First-principles data

We ran r²SCAN+rVV10 on the reaction Cl* + H* → HCl(g) (recombinative desorption) at neighbouring atoms of two dimers in one row (Si-Cl and Si-H) on otherwise clean Ge(001)-2×1, with its top layer of Si (2.56 nm² cell) (remark: a state with two lone dangling bonds may have a lower, spin-polarized form) and found that its ZPE correction to the reaction energy, with separated products as the final state is -0.08 eV. When the reaction GaCH3* → Ga* + CH3* (decomposition of an adsorbed fragment; the group's CH3 moves to a surface Si atom that is two bonds from its site) bridging the two atoms of one dimer (Si and Si) on (001)-(2×1) surface of Si, clean away from the reaction site (2.36 nm² cell) is calculated with r²SCAN+rVV10 (remark: the initial surface has a lower form; the surface rearranged as it relaxed), the zero-point energy correction to the reaction energy is 0.03 eV. When the etch step (*O)3Zr(OH) + HF(g) + H2O(g) → (*O)3ZrF + H2O(g) + H2O(g) (HF replacing OH, with H2O as the proton's relay; Zr in place of the reacting Si atom) on hydroxylated (101) face of α-cristobalite (SiO$_2$) bearing 4.9 Q³ silanols per nm² (1.63 nm² cell) is calculated with r²SCAN+rVV10, the zero-point energy correction to the reaction energy from separated reactants to separated products is 0.02 eV.